{"compound": "rocksalt carborundum", "method": "PET-MAD-S 1.6 (machine-learned potential)", "relative total energy (R3m phase taken as zero) [meV atom⁻¹]": 796.7}